{"compound": "orthorhombic potassium palladium zirconium fluoride KPdZrF7", "space_group": "Pnna, orthorhombic", "method": "r²SCAN", "3p-projected electron count per K site in the occupied bands": 6.0, "occupied K 3p band center relative to the valence band maximum [eV]": -10.99, "4d-projected electron count per Pd site in the occupied bands": 8.3, "occupied Pd 4d band center relative to the valence band maximum [eV]": -1.46, "4d-projected electron count per Zr site in the occupied bands": 1.5, "occupied Zr 4d band center relative to the valence band maximum [eV]": -4.60}
{"compound": "YPt6Cu", "space_group": "P4/mmm", "method": "r²SCAN", "4d-projected electron count per Y site in the occupied bands": 2.2, "occupied Y 4d band center relative to the Fermi level [eV]": -3.48, "5d-projected electron count per Pt site in the occupied bands": 9.0, "occupied Pt 5d band center relative to the Fermi level [eV]": -3.24, "3d-projected electron count per Cu site in the occupied bands": 9.8, "occupied Cu 3d band center relative to the Fermi level [eV]": -2.11}
{"compound": "tetragonal europium gold silicide EuAu2Si2", "space_group": "I4/mmm, tetragonal", "method": "r²SCAN", "5d-projected electron count per Eu site in the occupied bands": 1.9, "occupied Eu 5d band center relative to the Fermi level [eV]": -3.54, "4f-projected electron count per Eu site in the occupied bands": 6.8, "occupied Eu 4f band center relative to the Fermi level [eV]": -0.37, "5d-projected electron count per Au site in the occupied bands": 9.6, "occupied Au 5d band center relative to the Fermi level [eV]": -5.43}
{"compound": "rhombohedral CaPd4Zn2In intermetallic", "space_group": "R-3m, rhombohedral", "method": "r²SCAN", "4d-projected electron count per Pd site in the occupied bands": 9.5, "occupied Pd 4d band center relative to the Fermi level [eV]": -3.10, "3d-projected electron count per Zn site in the occupied bands": 10, "occupied Zn 3d band center relative to the Fermi level [eV]": -7.32, "5s-projected electron count per In site in the occupied bands": 1.2, "occupied In 5s band center relative to the Fermi level [eV]": -6.52}
{"compound": "orthorhombic La4Au3In intermetallic", "space_group": "Pmm2, orthorhombic", "method": "r²SCAN", "5d-projected electron count per La site in the occupied bands": 2.2, "occupied La 5d band center relative to the Fermi level [eV]": -2.05, "4f-projected electron count per La site in the occupied bands": 0.2, "occupied La 4f band center relative to the Fermi level [eV]": -1.81, "5d-projected electron count per Au site in the occupied bands": 9.5, "occupied Au 5d band center relative to the Fermi level [eV]": -4.97}
{"compound": "orthorhombic Gd2Ni2Al intermetallic", "space_group": "Immm, orthorhombic", "method": "r²SCAN", "5d-projected electron count per Gd site in the occupied bands": 2.3, "occupied Gd 5d band center relative to the Fermi level [eV]": -2.13, "4f-projected electron count per Gd site in the occupied bands": 7.0, "occupied Gd 4f band center relative to the Fermi level [eV]": -5.06, "3d-projected electron count per Ni site in the occupied bands": 8.9, "occupied Ni 3d band center relative to the Fermi level [eV]": -1.95}
{"compound": "trigonal Nb10Ge6B", "space_group": "P-31m, trigonal", "method": "r²SCAN", "2p-projected electron count per B site in the occupied bands": 2.4, "occupied B 2p band center relative to the Fermi level [eV]": -3.19}
{"compound": "KReH2Cl8", "space_group": "P-1", "method": "r2SCAN+rVV10", "3p-projected electron count per Cl site in the occupied bands": 5.3, "occupied Cl 3p band center relative to the valence band maximum [eV]": -2.72}
{"compound": "tetragonal YPd2Sn2 intermetallic", "space_group": "I4/mmm, tetragonal", "method": "r²SCAN", "4d-projected electron count per Y site in the occupied bands": 1.9, "occupied Y 4d band center relative to the Fermi level [eV]": -1.96, "4d-projected electron count per Pd site in the occupied bands": 9.4, "occupied Pd 4d band center relative to the Fermi level [eV]": -3.29, "5s-projected electron count per Sn site in the occupied bands": 1.3, "occupied Sn 5s band center relative to the Fermi level [eV]": -8.04}
{"compound": "cubic SrPd4Ag intermetallic", "space_group": "F-43m, cubic", "method": "r²SCAN", "4d-projected electron count per Pd site in the occupied bands": 9.4, "occupied Pd 4d band center relative to the Fermi level [eV]": -2.47, "4d-projected electron count per Ag site in the occupied bands": 9.9, "occupied Ag 4d band center relative to the Fermi level [eV]": -4.22}
{"compound": "rhombohedral lithium bismuth sulfide Li3BiS3", "space_group": "R-3, rhombohedral", "method": "r²SCAN", "6s-projected electron count per Bi site in the occupied bands": 1.9, "occupied Bi 6s band center relative to the valence band maximum [eV]": -9.65, "6p-projected electron count per Bi site in the occupied bands": 2.1, "3p-projected electron count per S site in the occupied bands": 5.1, "occupied S 3p band center relative to the valence band maximum [eV]": -1.81}
{"compound": "Y5PdS4", "space_group": "C2/m", "method": "r²SCAN", "4d-projected electron count per Y site in the occupied bands": 2.1, "4d-projected electron count per Pd site in the occupied bands": 9.2, "occupied Pd 4d band center relative to the Fermi level [eV]": -3.66, "3p-projected electron count per S site in the occupied bands": 4.7, "occupied S 3p band center relative to the Fermi level [eV]": -5.29}
{"compound": "LiTa3B8", "space_group": "P6/mmm", "method": "r²SCAN", "5d-projected electron count per Ta site in the occupied bands": 3.9, "occupied Ta 5d band center relative to the Fermi level [eV]": -4.99, "2p-projected electron count per B site in the occupied bands": 2.5, "occupied B 2p band center relative to the Fermi level [eV]": -5.83}
{"compound": "Ge2VI6", "space_group": "C2/m", "method": "r2SCAN+U+rVV10", "4s-projected electron count per Ge site in the occupied bands": 2.0, "occupied Ge 4s band center relative to the valence band maximum [eV]": -7.00, "4p-projected electron count per Ge site in the occupied bands": 1.9, "3d-projected electron count per V site in the occupied bands": 3.7, "occupied V 3d band center relative to the valence band maximum [eV]": -1.26, "5p-projected electron count per I site in the occupied bands": 5.2}
{"compound": "monoclinic Sr3Mg2Ga4 intermetallic", "space_group": "C2/m, monoclinic", "method": "r²SCAN", "4s-projected electron count per Ga site in the occupied bands": 1.5, "occupied Ga 4s band center relative to the Fermi level [eV]": -5.99, "4p-projected electron count per Ga site in the occupied bands": 3.0, "occupied Ga 4p band center relative to the Fermi level [eV]": -1.55}
{"compound": "rhombohedral lanthanum cerium yttrium nitride La4Ce3YN8", "space_group": "R-3m, rhombohedral", "method": "r²SCAN", "5d-projected electron count per La site in the occupied bands": 1.5, "occupied La 5d band center relative to the Fermi level [eV]": -2.52, "4f-projected electron count per La site in the occupied bands": 0.2, "occupied La 4f band center relative to the Fermi level [eV]": -2.29, "5d-projected electron count per Ce site in the occupied bands": 1.6, "occupied Ce 5d band center relative to the Fermi level [eV]": -2.74}